With PBEsol, we obtain for FrCs₂NbO₄ (I4̄2m, #121) a highest zone-center phonon frequency of the computed cell of 794.3 cm⁻¹.

With PBEsol, we obtain for ScBN2 (P3m1) a highest zone-center phonon frequency of the computed cell of 1064 cm⁻¹.